DFT results

Formula, Symmetry, Functional, Result
CsCd4P3, P4/mmm, PET-OMat-S (machine-learned potential), "stiffness matrix element C44 7.12 GPa; ν_VRH 0.272; speed of sound (longitudinal, polycrystalline) 2.985 km/s; vt (polycrystal) 1.672 km/s; Debye temperature ΘD from the average sound velocity 184.5 K"
GaSnO2, R-3m, SevenNet-0 (machine-learned potential), "stiffness matrix element C44 22.29 GPa; ν_VRH 0.334; speed of sound (longitudinal, polycrystalline) 5.006 km/s; vt (polycrystal) 2.502 km/s; Debye temperature ΘD from the average sound velocity 347.3 K"
hexagonal FrLuSe2, #194, PET-MAD-S 1.6 (machine-learned potential), "stiffness matrix element C44 14.31 GPa; ν_VRH 0.257; speed of sound (longitudinal, polycrystalline) 2.907 km/s; vt (polycrystal) 1.662 km/s; Debye temperature ΘD from the average sound velocity 172.2 K"
GaWCN, P3m1, PET-OMat-S (machine-learned potential), "stiffness matrix element C44 34.51 GPa; ν_VRH 0.362; speed of sound (longitudinal, polycrystalline) 5.247 km/s; vt (polycrystal) 2.438 km/s; Debye temperature ΘD from the average sound velocity 352.6 K"
Ni3Zn3Ga, R-3m, PET-OMat-S (machine-learned potential), "stiffness matrix element C44 34.58 GPa; ν_VRH 0.365; speed of sound (longitudinal, polycrystalline) 4.739 km/s; vt (polycrystal) 2.182 km/s; Debye temperature ΘD from the average sound velocity 307.9 K"
rhombohedral Zn4SSeTe2, #160, PET-OMat-S (machine-learned potential), "stiffness matrix element C44 21.38 GPa; ν_VRH 0.290; speed of sound (longitudinal, polycrystalline) 4.026 km/s; vt (polycrystal) 2.189 km/s; Debye temperature ΘD from the average sound velocity 246.5 K"
trigonal MgAu2ZnSn, #156, DFT (PBEsol), "stiffness matrix element C44 11.80 GPa; ν_VRH 0.385; speed of sound (longitudinal, polycrystalline) 3.272 km/s; vt (polycrystal) 1.417 km/s; Debye temperature ΘD from the average sound velocity 176.8 K"
Mg2LaTaSe6, R-3, PET-OMat-S (machine-learned potential), "stiffness matrix element C44 29.48 GPa; ν_VRH 0.289; speed of sound (longitudinal, polycrystalline) 3.933 km/s; vt (polycrystal) 2.142 km/s; Debye temperature ΘD from the average sound velocity 238.9 K"
rhombohedral MgHgS2, #166, r2SCAN meta-GGA, stiffness matrix element C44 -1.37 GPa
Rh2IrAl3, P4/mmm, PET-OMAD-S (machine-learned potential), "stiffness matrix element C44 118.6 GPa; ν_VRH 0.280; speed of sound (longitudinal, polycrystalline) 5.828 km/s; vt (polycrystal) 3.224 km/s; Debye temperature ΘD from the average sound velocity 452.7 K"
trigonal HfTa3CN3, #156, SevenNet-l3i5 (machine-learned potential), "stiffness matrix element C44 128.1 GPa; ν_VRH 0.325; speed of sound (longitudinal, polycrystalline) 5.928 km/s; vt (polycrystal) 3.019 km/s; Debye temperature ΘD from the average sound velocity 449.9 K"
tetragonal CoAuNi, #107, EAM (force field), "stiffness matrix element C44 79.15 GPa; ν_VRH 0.383; speed of sound (longitudinal, polycrystalline) 3.887 km/s; vt (polycrystal) 1.690 km/s; Debye temperature ΘD from the average sound velocity 241.5 K"
rhombohedral SrAu4P2, #166, PET-MAD-S 1.6 (machine-learned potential), "stiffness matrix element C44 14.12 GPa; ν_VRH 0.394; speed of sound (longitudinal, polycrystalline) 2.973 km/s; vt (polycrystal) 1.245 km/s; Debye temperature ΘD from the average sound velocity 154.1 K"
tetragonal ZnFeSb, #129, DFT (PBEsol), "stiffness matrix element C44 55.05 GPa; ν_VRH 0.271; speed of sound (longitudinal, polycrystalline) 4.928 km/s; vt (polycrystal) 2.763 km/s; Debye temperature ΘD from the average sound velocity 363.6 K"
LaCo2Si, R-3m, MACE-MPA-0 (machine-learned potential), "stiffness matrix element C44 17.95 GPa; ν_VRH 0.314; speed of sound (longitudinal, polycrystalline) 4.394 km/s; vt (polycrystal) 2.288 km/s; Debye temperature ΘD from the average sound velocity 292.3 K"
Cu2SnSiAs4, I-42m, PET-OMAD-S (machine-learned potential), "stiffness matrix element C44 30.97 GPa; Γ-point frequency of the computational cell's topmost phonon branch 397.2 cm-1; ν_VRH 0.376; speed of sound (longitudinal, polycrystalline) 4.261 km/s; vt (polycrystal) 1.900 km/s; Debye temperature ΘD from the average sound velocity 228.7 K"
tetragonal TiNbMoGe, #99, PET-OMat-S (machine-learned potential), "stiffness matrix element C44 61.16 GPa; ν_VRH 0.328; speed of sound (longitudinal, polycrystalline) 5.607 km/s; vt (polycrystal) 2.838 km/s; Debye temperature ΘD from the average sound velocity 373.6 K"
tetragonal RbNaMg2Bi2, #99, PET-OMat-S (machine-learned potential), "stiffness matrix element C44 6.13 GPa; ν_VRH 0.260; speed of sound (longitudinal, polycrystalline) 2.406 km/s; vt (polycrystal) 1.371 km/s; Debye temperature ΘD from the average sound velocity 138.0 K"
Nb4GePN2, P-6m2, PET-OMat-S (machine-learned potential), "stiffness matrix element C44 129.2 GPa; ν_VRH 0.320; speed of sound (longitudinal, polycrystalline) 6.385 km/s; vt (polycrystal) 3.287 km/s; Debye temperature ΘD from the average sound velocity 454.5 K"
tetragonal SrPtZnAl2, #107, PET-OMat-S (machine-learned potential), "stiffness matrix element C44 37.13 GPa; ν_VRH 0.323; speed of sound (longitudinal, polycrystalline) 3.935 km/s; vt (polycrystal) 2.012 km/s; Debye temperature ΘD from the average sound velocity 244.5 K"
hexagonal Ti3Ru2CoAl3, #189, MACE-MPA-0 (machine-learned potential), "stiffness matrix element C44 64.73 GPa; ν_VRH 0.356; speed of sound (longitudinal, polycrystalline) 5.791 km/s; vt (polycrystal) 2.738 km/s; Debye temperature ΘD from the average sound velocity 375.6 K"
tetragonal Pb3SnSeTe3, #123, optB88-vdW, "stiffness matrix element C44 14.96 GPa; ν_VRH 0.239; speed of sound (longitudinal, polycrystalline) 3.192 km/s; vt (polycrystal) 1.868 km/s; Debye temperature ΘD from the average sound velocity 189.1 K"
scheelite-type RbTcO4, -, PET-OMAD-S (machine-learned potential), "stiffness matrix element C44 9.38 GPa; ν_VRH 0.312; speed of sound (longitudinal, polycrystalline) 2.884 km/s; vt (polycrystal) 1.506 km/s; Debye temperature ΘD from the average sound velocity 189.4 K"
tetragonal Hg5S4Te, #119, SevenNet-0 (machine-learned potential), "stiffness matrix element C44 4.76 GPa; ν_VRH 0.425; speed of sound (longitudinal, polycrystalline) 2.712 km/s; vt (polycrystal) 0.980 km/s; Debye temperature ΘD from the average sound velocity 108.0 K"